{"compound": "W2SeSTe2", "space_group": "Pm", "method": "optPBE-vdW", "remark": "doubtful", "effective mass of electrons [m0]": 0.69}
{"compound": "Li5HF4", "space_group": "R-3m", "method": "r2SCAN+rVV10", "effective mass of electrons [m0]": 0.72}
{"compound": "PNSe", "space_group": "P32", "method": "AM05", "effective mass of electrons [m0]": 0.92}
{"compound": "MnZrCa2O6", "space_group": "Fm-3m", "method": "GGA-PBEsol", "remark": "not the ground state; doubtful", "effective mass of electrons [m0]": 0.63}
{"compound": "IrKSe2", "space_group": "R3m", "method": "BLYP", "effective mass of electrons [m0]": 0.37}
{"compound": "SnCd4S2Te3", "space_group": "R3m", "method": "TASK", "effective mass of electrons [m0]": 0.33}
{"compound": "HfZrPtS6", "space_group": "Cm", "method": "TASK", "effective mass of electrons [m0]": 1.27}
{"compound": "K2CsBr3", "space_group": "Immm", "method": "r²SCAN", "effective mass of electrons [m0]": 0.39}
{"compound": "BaNiZnBr6", "space_group": "P312", "method": "TASK", "remark": "doubtful", "effective mass of electrons [m0]": 4.53}
{"compound": "CdPbAgNaCl6", "space_group": "R3", "method": "PBEsol+D3(BJ)", "effective mass of electrons [m0]": 0.94}
{"compound": "Rh2ZrHfAs2", "space_group": "R3m", "method": "HSE", "effective mass of electrons [m0]": 0.95}
{"compound": "Sr2KAsO", "space_group": "P4/mmm", "method": "GGA-PBEsol", "effective mass of electrons [m0]": 0.14}
{"compound": "AlGa4P4As", "space_group": "I-4m2", "method": "GGA-PBEsol", "effective mass of electrons [m0]": 0.37}
{"compound": "AuCa2O2Br", "space_group": "R-3m", "method": "GGA-PBEsol", "effective mass of electrons [m0]": 0.54}
{"compound": "In2GaAlSb4", "space_group": "I-4", "method": "DFT-LDA", "remark": "doubtful: the gap is so narrow that the bands may be inverted", "effective mass of electrons [m0]": 0.02}
{"compound": "BiYOS2", "space_group": "Ima2", "method": "DFT-LDA", "effective mass of electrons [m0]": 0.20}
{"compound": "PbRb2Se2O8", "space_group": "R-3m", "method": "WC", "effective mass of electrons [m0]": 0.59}
{"compound": "Al3AsSb2", "space_group": "P-4m2", "method": "r2SCAN+rVV10", "effective mass of electrons [m0]": 0.20}
{"compound": "InAlSi2O7", "space_group": "C2", "method": "GGA-PBEsol", "effective mass of electrons [m0]": 0.42}
{"compound": "BiSrK", "space_group": "F-43m", "method": "DFT-LDA", "effective mass of electrons [m0]": 0.15}
{"compound": "Y2La2O4TeSe", "space_group": "Amm2", "method": "r2SCAN+D3(BJ)", "effective mass of electrons [m0]": 5.53}
{"compound": "FeAsF6", "space_group": "R-3", "method": "r2SCAN+rVV10", "remark": "not the ground state", "effective mass of electrons [m0]": 2.00}
{"compound": "Mg2Rb2PAs", "space_group": "P4mm", "method": "GGA-PBEsol", "effective mass of electrons [m0]": 0.15}
{"compound": "Na2HfTeO6", "space_group": "R-3", "method": "GGA-PBEsol", "effective mass of electrons [m0]": 0.53}
{"compound": "AsP5", "space_group": "Cm", "method": "optB88-vdW", "remark": "doubtful", "effective mass of electrons [m0]": 0.38}
{"compound": "Cu2GaAlSeS3", "space_group": "P1", "method": "r²SCAN", "effective mass of electrons [m0]": 0.20}
{"compound": "Zn3SeTe2", "space_group": "Imm2", "method": "DFT-LDA", "effective mass of electrons [m0]": 0.07}
{"compound": "NbTaGa2Ba2O10", "space_group": "P-1", "method": "HLE16", "effective mass of electrons [m0]": 1.28}
{"compound": "InGaI6", "space_group": "C2", "method": "optB86b-vdW", "effective mass of electrons [m0]": 0.91}
{"compound": "Mo2OF8", "space_group": "C2/m", "method": "rVV10", "remark": "doubtful", "effective mass of electrons [m0]": 3.12}
{"compound": "TiCu2Li2S4", "space_group": "I-42m", "method": "r²SCAN", "effective mass of electrons [m0]": 1.83}
{"compound": "CuLi2AsS4", "space_group": "I-42m", "method": "r²SCAN", "effective mass of electrons [m0]": 0.44}